[HSE06] bixbyite In2O3 (Ia-3), complex formed by a F interstitial defect and Ge on the In site (F_i–Ge_In), charge +1, spin 1/2, on the In site with 6 O at a mean 2.18 Å, about C1 symmetry, nucleus: F with 2 In at 2.10 to 2.14 Å and 1 O at 2.34 Å, part of the defect, 2.34 Å from the atom with the most spin (remark: a lower, rearranged state exists): Voronoi spin population of the atom = 0.047 electrons, s-projected spin magnetization within the atom's PAW sphere = 0.001 electrons, atomic p spin population ρ_p (PAW sphere) = 0.046 electrons